First-principles data

[DFT-PBEsol] ordered Hf0.5Zr0.5O2 [I41/a, #88]: static dielectric constant = 55.3 [observed: Hf0.5Zr0.5O2 (alloy, mixed orthorhombic/tetragonal): static permittivity 36 (298 K, 10 nm ALD film, oxygen-rich (10 s ozone dose), 1 kHz, zero bias, small-signal capacitance)]
[DFT (LDA)] InAlAsSb [P3m1], (11-20) surface, 6.4 Å film: ionization potential = 5.16 eV
[DFT (LDA)] tausonite (strontium titanate): mean electronic relative permittivity = 6.287, long-wavelength refractive index (mean over directions) = 2.507, birefringence (extraordinary less ordinary index) = 0.000 [observed: electronic permittivity 6.1 (from refractive index squared), refractive index 2.409 (single crystal, at 589 nm); SrTiO3 (phase not stated): size of the birefringence 0.001 (single crystal, 99% 18O-substituted, ferroelectric, approximate low-temperature maximum, zero field, rotating analyzer)]
[DFT-PBEsol] AlP (aluminum phosphide), sheet: mean distance to the nearest neighbour = 2.264 Å, height between the outermost atoms = 0.000 Å, mean distance from Al to its 3 nearest neighbours = 2.264 Å